Simulation summary

rev-vdW-DF2 run on splitting of Ti(CH3)I3* into TiI3* and CH3* on Al-terminated γ-TiAl(110) finished: transition-state Ti–C bond length for the bond being broken = 3.70 angstrom, abs(ν_imag) at the TS, rigid slab = 60 cm-1, net Bader charge of the adsorbate at the transition state = -1.54 e, zero-point energy correction to the forward activation energy = -0.04 eV
rev-vdW-DF2 run on the reaction Ti(CH3)(Cp)* → Ti(Cp)* + CH3* on Si-terminated TiSi(210) (axes b < c < a) finished: transition-state Ti–C bond length for the bond being broken = 3.66 angstrom, abs(ν_imag) at the TS, rigid slab = 84 cm-1, net Bader charge of the adsorbate at the transition state = 0.08 e, zero-point energy correction to the forward activation energy = -0.05 eV
rev-vdW-DF2 run on reaction Ti(Cp)* → Ti* + (Cp)* on N/Ti-terminated TiN(100) (remark: the saddle has no imaginary mode on a rigid slab) finished: transition-state Ti–C bond length for the bond being broken = 2.90 angstrom, net Bader charge of the adsorbate at the transition state = 0.17 e, zero-point energy correction to the forward activation energy = -0.07 eV
rev-vdW-DF2 run on reaction Ti(N(CH3)2)2(CH3)Cl* → Ti(N(CH3)2)2Cl* + CH3* on Al-terminated Al3Ti(110) finished: transition-state Ti–C bond length for the bond being broken = 3.38 angstrom, abs(ν_imag) at the TS, rigid slab = 47 cm-1, net Bader charge of the adsorbate at the transition state = -1.62 e, zero-point energy correction to the forward activation energy = -0.03 eV